Simulation summary

Task: estimate the RPBE result for an ordered alloy with Ir substituting for 1 of 16 Cu atoms in copper in #225 (neutral Im-3m Cu$_{15}$Ir cell).
Answer: mean a-axis lattice parameter in terms of the host cell 3.689 angstrom